Computed values

Q: What does r²SCAN ΔSCF on r²SCAN+rVV10 geometries give for an N atom (bonded to 2 C and Hf, and to Hf of the surface; one of 2 alike) of intact adsorbed Hf(NMe2)4 on hydroxylated monoclinic HfO2(001), with 7.6 bridging OH per nm² (coverage 0.95 per nm²) (remark: not checked against measurements; at best metastable, as a reacted form is lower)?
A: The N 1s binding energy minus that of N bonded to 2 C and one Hf in Hf(NMe2)4 gas is -0.31 eV, the initial-state N 1s CLS vs N bonded to 2 C and Hf in Hf(NMe2)4(g) is 0.84 eV and the N 1s BE shift, final-state part (ref. N bonded to 2 C and Hf in TDMAH gas) is -1.15 eV.